compound	space group	system	method	change in the relaxation volume on pairing [Å³]	largest displacement of a host atom [Å]	Bader charge of C [e]	shortest C-Ir distance [Å]	Bader charge of F [e]	shortest F-Ir distance [Å]
iridium	Fm-3m	interstitial-substitutional C-F pair, with F replacing Ir and displaced from the ideal lattice site,, 108-site supercell, 1.36 Å apart, sharing 4 host neighbours, C beside 4 Ir, F beside 12 Ir	DFT-r2SCAN	-3.4	0.06	0.18	2.06	-0.73	2.65